DFT results

Compound; Space group; Theory; Heat of formation [eV atom⁻¹]; experiment
Co₂SnO₆H; Cm, No. 8; GGA-PBE; -1.1; -
Ta₅B₆; Cmmm, No. 65; GGA-PBE; -0.8; -
Y3ScIn4; Im-3m; GGA-PBE; -0.5; -
Ta4Rh3B3; Pm-3m; r²SCAN; -0.3; -
Fe₂ZnLiO₄; I4̄m2, No. 119; r²SCAN; -1.7; -
Ba2LaTaO6; C2/m; r2SCANh; -3.4; -
ICl3; P-1; r2SCAN+rVV10; -0.4; formation enthalpy -88.28 kJ/mol (298 K)
HgTl₂O₂F₄; Ccce, No. 68; GGA-PBE; -1.2; -
CuAsS₂; I4̄2d, No. 122; r2SCANh; 0.0; -
NiAs-type manganese telluride; -; r²SCAN; -0.6; formation enthalpy -26.6 kcal/mol (298 K, calorimetry)
GaMn₂Li₂Te₅; P2₁, No. 4; r²SCAN; -0.7; -
Ba2SrF6; P-3m1; r²SCAN; -4.2; -